As₂Se₃ (amorphous), reaction As-As + HF → As-F + H-As of one molecule with one As-As bond, at one 2.52 Å bond picked as typical, with the attacked As bonded to 2 Se and 1 As, and the leaving As to 2 Se and 1 As at angles of 93° and 106° to the bond, at the transition state by r2SCAN+rVV10 (remark: a learned potential made the glass; the highest of 3 saddles; a higher saddle may lie on the way) => imaginary wavenumber with the rest of the glass held still 738 cm-1, distance from the attacked As to the leaving As 2.51 Å, distance from the attacked As to the molecule's F 2.55 Å, distance from the molecule's F to the transferred H 1.54 Å, distance from the leaving As to the transferred H 1.59 Å